Computed values

According to r2SCAN, RbSbTeO6 [Imma] has a volume of 15 Å³/atom.

At the r2SCAN level, the cubic Laves phase LuCo2 (311) surface shows a work function of 3.6 eV.

According to r2SCAN, Ag3Zn5Al3 [P3m1] has a root-mean-square Fermi velocity of 9.57 10⁵ m/s, a plasma frequency along a of 5.90 eV, a plasma frequency along b of 5.90 eV and a plasma frequency along c of 6.56 eV.

At the Boltzmann equation in PET-MAD, on a structure that the potential relaxed and DFT didn't level, Cs3AlBi2 [P21/c] (temperature: 300) shows a share of the lattice thermal conductivity that is tunnelling between modes at 300 K by the Boltzmann equation in a learned potential of 40.24 %, a share of the heat-carrying phonons' scattering that is by four-phonon collisions at 300 K by the Boltzmann equation in a learned potential of 13.9 %, a free path beyond which half of the heat is carried at 300 K by the Boltzmann equation in a learned potential of 5.7 nm, a lattice thermal conductivity along a at 300 K by the Boltzmann equation in a learned potential of 0.21 W/(m K), a lattice thermal conductivity along b at 300 K by the Boltzmann equation in a learned potential of 0.19 W/(m K) and a lattice thermal conductivity along c at 300 K by the Boltzmann equation in a learned potential of 0.19 W/(m K).

At the r2SCAN level, SrLaNiH5 [P2_1/c] shows a shear modulus of 23 GPa and a Young's modulus of 58 GPa.

At the r2SCAN level, MgTiAs2O6 [P3m1] shows a net magnetic moment of 0.0 μB/atom.

At the r2SCAN level, Cu3Zn2S5 [R3m] shows a bulk modulus of 86 GPa.

At the r2SCAN level, SiB4O8 [Cc] shows a formation energy of -2.6 eV/atom.

According to r²SCAN+rVV10, TaF3 [C2/m] has a formation energy of -2.9 eV/atom.

At the HSE06 level, K2LiCoH6 [Pnnm] shows a calculated band gap of 4.7 eV.

At the r2SCAN level, CoNi4Zn2Si8 [C2/m] (no spin) shows a volume of 13 Å³/atom.

According to HSE06, Lu2AlO3(PO4) [Cm] has a net magnetic moment of 0.0 μB/atom.

At the r²SCAN+U, of the electrons alone, at long wavelengths level, VO2F [Pbam] shows a birefringence of 0.763 and a refractive index of 1.985.

According to HSEsol, LiCaBr3Cl2 [Ima2] has a net magnetic moment of 0.0 μB/atom.

At the r2SCAN level, the LiCo2Ga3 (10-10) surface [P-3m1] shows a work function of 3.4 eV.

At the HSE06 level, Cu2GeO3 [C2/c] shows a volume of 12 Å³/atom.

At the r2SCAN level, LiVMo2Se6 [P6_3/mcm] shows a volume of 20 Å³/atom.

At the G0W0@r²SCAN level, Mn2CoNi [Fm-3m] (start: r²SCAN) shows a lifetime of electrons at 2 eV by G0W0 of 12.7 fs, an inelastic mean free path of electrons at 2 eV by G0W0 of 4.5 nm, a lifetime of holes at 2 eV by G0W0 of 4.9 fs, an inelastic mean free path of holes at 2 eV by G0W0 of 0.9 nm, an inelastic mean free path of electrons at 5 eV by G0W0 of 0.9 nm and a ratio of majority to minority electrons' paths at 2 eV by G0W0 of 5.3.

At the r²SCAN+rVV10 level, the tetragonal Na3PS4 (110) surface [P-42_1c] shows a surface energy of 0.5 J/m2.

According to r²SCAN, for the best-conducting or the mean polarisation, Hf2Zr2CN3 [R-3m] (remark: above a zero of ε1 at 2.74 eV that is too damped to count) has an energy of the lowest plasmon for the best-conducting or the mean polarisation of 16.40 eV.

At the optB86b-vdW level, TiCl2 [P6_3/mmc] shows a volume of 19 Å³/atom.

At the r²SCAN+DMFT at 600 K with no U on the anions, paramagnetic level, SrNd3Ti4O12 [Pm] (double counting: following, bands: r2scan, kelvin: 600, wavelength: 5000) shows an energy of the lowest plasmon by DMFT, for the best-conducting or the mean polarisation of 1.24 eV.

At the r²SCAN+rVV10 level, beta-V2O5 shows a calculated band gap of 1.8 eV. Experimentally, V2O5 (Pmmn) has a band gap of 2.17 eV.

According to r²SCAN+rVV10, Al5Pb2Te2 [P4/m] has a calculated band gap of 0.0 eV.